The reaction C6H6O3P* + H* → C6H6 + HO3P* at a full inhibitor layer of phenylphosphonic acid (bound by PhPO3H2 + OH* → PC6H5O3* + H* + H2O; 3.3 per nm²) on a-HfO2 slab with 6.7 surface OH per nm² (1.19 nm² cell) was studied in transition-state theory on r2SCAN+rVV10 (remark: this method missed its lab check on layers' densities and losses; one patch of a glass that a learned potential made), where its Arrhenius activation energy in the forward direction at 250 °C equals 2.52 eV, its decadic logarithm of the prefactor k0 (in s⁻¹) for the forward step at 250 °C equals 13.2 and its log10(kf/s⁻¹) at 250 °C equals -11.1.